First-principles data

formula; case; functional; remark; d_min(Ir_ads-Ir_surf) [angstrom]; shortest adsorbate-to-substrate C–Ir bond distance [angstrom]; length of the longest C-C bond within the adsorbed species [angstrom]; longest Ir-C bond length in the adsorbate [angstrom]
Ir(cyclo[CCH2CH2CHCHCH2CH2CH])(MeCp) adsorbed on Ir(111) precovered with 3.7 N per nm²; 1.61 nm² cell; rev-vdW-DF2; an adsorbate's ring lies on the surface, and has nearly left its metal; 2.58; 2.03; 1.55; 2.23